WSi2 (tungsten disilicide) (I4/mmm), freestanding 2.27-nm-thick (110)-oriented thin film, 10 monolayers
functional: PBEsol on rescaled r2SCAN geometries
density of states at the Fermi level: 0.315 states/(eV atom)

3-atom Pt nanocluster on the CH3-capped Si(111) surface, one CH3 per top Si atom, most stable cluster geometry obtained, surface reaction not included
functional: r2SCAN+rVV10
remark: this method missed its lab check; may include a change of the surface itself; includes a reaction with the surface; rests on an intact structure that is metastable against reacting with the surface
cluster binding energy per atom vs. separated adatoms on the surface (positive = bound): -0.80 eV
reaction energy for cluster(N) → cluster(N−1) + isolated adatom, all adsorbed: 1.07 eV